DFT results

compound & space group & system & theory & remark & result \\
\hline
scandium monosilicide & Cmcm & 0.2 at% Si above stoichiometry & RPBE + dilute-defect thermodynamics & the same calculation in r2SCAN missed its lab check on diffusion in compounds; a lower path may exist & Q$_{eff}$ ∥ c (300 °C, Si antisite-vacancy pair, formation + migration) 2.00 eV \\
ditantalum silicide & I4/mcm & 0.2 at% Ta above stoichiometry & r2SCAN + dilute-defect thermodynamics & this method missed its lab check on diffusion in compounds; a lower path may exist & Q$_{eff}$ ∥ c (300 °C, Si antisite-vacancy pair, formation + migration) 12.34 eV \\
RuSi & Pm-3m & 0.2 at.% excess Si & PBEsol + dilute-defect thermodynamics & the same calculation in r2SCAN missed its lab check on diffusion in compounds; may depend on the cell's size & Arrhenius activation energy of Si antisite-vacancy pair diffusion at 300 °C, including defect formation and migration 3.72 eV \\
dizirconium silicide & I4/mcm & 0.2 at% Si above stoichiometry & r2SCAN + dilute-defect thermodynamics & this method missed its lab check on diffusion in compounds; a lower path may exist & Q$_{eff}$ ∥ c (300 °C, Si antisite-vacancy pair, formation + migration) 3.95 eV \\
hafnium monosilicide & Pnma & 0.2 at% Si above stoichiometry & PBEsol + dilute-defect thermodynamics & the same calculation in r2SCAN missed its lab check on diffusion in compounds; a lower path may exist & apparent b-axis diffusion activation energy at 300 °C, Si antisite–vacancy complex mechanism, formation plus migration 3.47 eV; apparent activation energy for b-axis diffusion at 300 °C, Hf interstitial mechanism, formation plus migration 10.87 eV \\
RhSi & P213 & 0.2 at.% excess Rh & RPBE + dilute-defect thermodynamics & the same calculation in r2SCAN missed its lab check on diffusion in compounds; a lower path may exist & Arrhenius activation energy of Si antisite-vacancy pair diffusion at 300 °C, including defect formation and migration 9.92 eV; effective diffusion activation energy at 300 °C, divacancy mechanism, including formation and migration terms 3.06 eV \\
zirconium disilicide & Cmcm & 0.2 at% Si above stoichiometry & RPBE + dilute-defect thermodynamics & the same calculation in r2SCAN missed its lab check on diffusion in compounds; a lower path may exist & apparent b-axis diffusion activation energy at 300 °C, Si antisite–vacancy complex mechanism, formation plus migration 4.80 eV; apparent b-axis diffusion activation energy at 300 °C, Zr antisite–vacancy complex mechanism, formation plus migration 8.35 eV; apparent activation energy for b-axis diffusion at 300 °C, Zr interstitial mechanism, formation plus migration 10.82 eV \\
pentatungsten trisilicide & I4/mcm & 0.2 at% W above stoichiometry & r2SCAN + dilute-defect thermodynamics & this method missed its lab check on diffusion in compounds; a lower path may exist & Q$_{eff}$ ∥ c (300 °C, Si antisite-vacancy pair, formation + migration) 6.63 eV; Q$_{eff}$ ∥ c (300 °C, W antisite-vacancy pair, formation + migration) 3.98 eV; c-axis effective activation energy for diffusion mediated by W interstitials at 300 °C, E$_{f}$ + E$_{m}$ 7.47 eV \\